First-principles data

* trigonal Mo2Ti (No. 164): r²SCAN+rVV10+SOC electronic DOS in a window of about ±0.2 eV centered on the Fermi energy 1.001 states/eV per atom, average electron speed at the Fermi level 4.033 10⁵ m/s
* Al5Cu4Rh, (110)-oriented film, about 9 Å thick ({310} on the underlying cubic axes), with Co for the outermost Cu: MGGAC electronic DOS in a window of about ±0.2 eV centered on the Fermi energy 0.409 states/eV per atom, spin polarization around the Fermi energy -21.60 %
* tetragonal Pd3Zr (No. 139), (100) face, 4.0 Å film: DFT (LDA) electronic DOS in a window of about ±0.2 eV centered on the Fermi energy 0.790 states/eV per atom
* kagome FeGe: DFT-HSE06 electronic DOS in a window of about ±0.2 eV centered on the Fermi energy 0.320 states/eV per atom, spin polarization around the Fermi energy 7.08 %, largest on-site spin moment 2.623 μB [measured: ordered moment = 1.67 μB (hexagonal, for Fe, 4.2 K)]
* tetragonal ordered Hf0.5Zr0.5TaSi (No. 107), (100) face, 9.5 Å film: r²SCAN+SOC electronic DOS in a window of about ±0.2 eV centered on the Fermi energy 0.792 states/eV per atom
* AuPt4, (101)-oriented film, about 10 Å thick ({531} on the underlying cubic axes), with Pd for the outermost Pt: DFT-HSE06 electronic DOS in a window of about ±0.2 eV centered on the Fermi energy 0.776 states/eV per atom
* Ta2WCo9, (0001) film, about 12 Å thick ({111} on the underlying cubic axes): OFR2 electronic DOS in a window of about ±0.2 eV centered on the Fermi energy 1.128 states/eV per atom
* SnGe (P63/mmc): TM electronic DOS in a window of about ±0.2 eV centered on the Fermi energy 0.033 states/eV per atom
* Pt2NiAl4 (R-3m), (10-10) surface, 4.8 Å film: DFT (LDA) electronic DOS in a window of about ±0.2 eV centered on the Fermi energy 0.435 states/eV per atom
* trigonal CoIr2Ru3 (No. 164), (10-10) face, 9.2 Å film: BEEF-vdW electronic DOS in a window of about ±0.2 eV centered on the Fermi energy 1.365 states/eV per atom, spin polarization around the Fermi energy -7.24 %, largest on-site spin moment 1.569 μB
* Sr2Ga3 (Cmcm): DFT-HSE06 electronic DOS in a window of about ±0.2 eV centered on the Fermi energy 0.428 states/eV per atom
* triclinic BaGa2Ni3 (No. 2), (100) face, 8.2 Å film: SOGGA electronic DOS in a window of about ±0.2 eV centered on the Fermi energy 0.697 states/eV per atom
* monoclinic Al2Sc3Zn4 (No. 12), (010) face, 4.3 Å film: DFT-HSE06 (remark: doubtful: the cells may differ in a second way, such as a distortion that only some of them made, so their differences needn't come from the stated change) electronic DOS in a window of about ±0.2 eV centered on the Fermi energy 0.563 states/eV per atom
* TiSi (Cmmm), (100) surface, 16.2 Å film: r²SCAN+rVV10 (remark: doubtful) electronic DOS in a window of about ±0.2 eV centered on the Fermi energy 0.548 states/eV per atom
* Pt2Au (I4/mmm), (110) surface, 9.9 Å film: HSEsol electronic DOS in a window of about ±0.2 eV centered on the Fermi energy 0.775 states/eV per atom
* trigonal HfNTi (No. 156): DFT-PBEsol electronic DOS in a window of about ±0.2 eV centered on the Fermi energy 0.997 states/eV per atom, average electron speed at the Fermi level 2.313 10⁵ m/s, elastic tensor component C11 347.2 GPa, elastic tensor component C12 58.22 GPa, elastic tensor component C13 101.2 GPa, elastic tensor component C33 352.3 GPa
* Ti3MoC4 (I4/mmm), (100) surface, 8.6 Å film: DFT-HSE06 electronic DOS in a window of about ±0.2 eV centered on the Fermi energy 0.174 states/eV per atom
* NiBiTe (P3m1), (11-20) surface, 8.0 Å film: DFT-PBEsol (remark: doubtful) electronic DOS in a window of about ±0.2 eV centered on the Fermi energy 0.448 states/eV per atom
* orthorhombic GeIrY (No. 62), (110) face, 3.6 Å film: optB88-vdW electronic DOS in a window of about ±0.2 eV centered on the Fermi energy 0.496 states/eV per atom
* rhombohedral B2W (No. 166), (11-20) face, 6.0 Å film: DFT-HSE06 electronic DOS in a window of about ±0.2 eV centered on the Fermi energy 0.258 states/eV per atom
* hexagonal MgSrZn (No. 187): DFT-r2SCAN electronic DOS in a window of about ±0.2 eV centered on the Fermi energy 0.808 states/eV per atom, average electron speed at the Fermi level 5.765 10⁵ m/s, Voigt–Reuss–Hill shear modulus 12.64 GPa, aggregate Young's modulus Y (VRH) 33.01 GPa, elastic tensor component C11 49.59 GPa, elastic tensor component C12 27.86 GPa
* hexagonal AgAl3Ge2Sc3 (No. 189), (10-10) face, 17.5 Å film: DFT-r2SCAN electronic DOS in a window of about ±0.2 eV centered on the Fermi energy 0.467 states/eV per atom
* Rh2AgSi (P4/mmm), (110) surface, 6.1 Å film: r²SCAN+SOC electronic DOS in a window of about ±0.2 eV centered on the Fermi energy 0.691 states/eV per atom
* Ga2Mn2Si, (0001)-oriented film, about 10 Å thick (on the ordered crystal's own axes): WC electronic DOS in a window of about ±0.2 eV centered on the Fermi energy 0.567 states/eV per atom, spin polarization around the Fermi energy 8.39 %, largest on-site spin moment 2.665 μB
* Y2Al3Si2 (C2/m), (001) surface, 19.3 Å film: mBEEF electronic DOS in a window of about ±0.2 eV centered on the Fermi energy 0.372 states/eV per atom
* AsAuBi2, (11-20)-oriented film, about 10 Å thick (on the ordered crystal's own axes), with Ni for the outermost Au: vdW-DF3-opt1 (remark: doubtful) electronic DOS in a window of about ±0.2 eV centered on the Fermi energy 0.602 states/eV per atom
* orthorhombic AuIn4PdSr2 (No. 38), (010) face, 4.6 Å film: DFT-r2SCAN electronic DOS in a window of about ±0.2 eV centered on the Fermi energy 0.748 states/eV per atom
* rhombohedral Ag2Br6Tc (No. 148): r²SCAN+rVV10 electronic DOS in a window of about ±0.2 eV centered on the Fermi energy 1.052 states/eV per atom
* Fe2Ge, (10-10) film, about 11 Å thick, with Ni for the outermost Fe: HSE12s electronic DOS in a window of about ±0.2 eV centered on the Fermi energy 0.234 states/eV per atom, spin polarization around the Fermi energy 2.42 %, largest on-site spin moment 3.253 μB
* trigonal ordered CaAuP0.5Sb0.5 (No. 156): rev-vdW-DF2 electronic DOS in a window of about ±0.2 eV centered on the Fermi energy 0.100 states/eV per atom
* trigonal Ir3Si2 (No. 164), (11-20) face, 7.9 Å film: HSE12 electronic DOS in a window of about ±0.2 eV centered on the Fermi energy 0.355 states/eV per atom
* rhombohedral Ni4Sc3Y (No. 166), (10-10) face, 5.1 Å film: GAM electronic DOS in a window of about ±0.2 eV centered on the Fermi energy 0.930 states/eV per atom